Simulation summary

HSE06 ΔSCF on r2SCAN+rVV10 geometries gives an O atom (in CHO2; bonded to C, and to Hf of the surface; one of 2 alike) of reacted HCOOH (split into CHO2 (on Hf) and H (on O)) on amorphous HfO2 with 6.7 OH per nm² (coverage 0.84 per nm²) (remark: not checked against measurements; one small patch, and a learned potential made the glass; other products may be lower) a core-level O 1s binding-energy shift (relative to O bonded to C in gaseous HCOOH) of -2.59 eV.

r2SCAN+rVV10 gives tetragonal (P42/nmc) HfO2 co-doped with 12.5 at.% Y and 12.5 at.% Ta (cation basis) (fully relaxed, single Hf24Y4Ta4O64 SQS) (remark: the tetragonal cell is distorted, and is tetragonal only on average) a mean Born effective charge of Y of 4.01 e, a mean Born effective charge of Hf of 5.29 e, a mean Born effective charge of Ta of 6.02 e and a mean Born effective charge of O of -2.61 e.